single Sn adatom on monolayer MoTe2 | r²SCAN+rVV10 (remark: functionals disagree on its spin) | distance to the nearest Te atom (at its lowest site) 2.83 Å | height above the clean surface's outermost atom (at its lowest site) 2.74 Å | Bader charge (at its lowest site) 0.14 e | magnitude of its Hirshfeld spin moment (at its lowest site) 1.36 μB